Calculated properties

## Cmcm ZrSi2(010) on P63/mmc Ti2AlN(0001)
r2SCAN+rVV10 results
work of interfacial separation: 5.44 J m⁻²
shortest film–substrate distance: 2.58 angstrom
work function difference (film minus the substrate): 0.51 eV

## film of HfTe2 (0001) on TlI (010)
r2SCAN+rVV10 results
remark: this method failed a lab check: work of separation
work of interfacial separation: 0.30 J m⁻²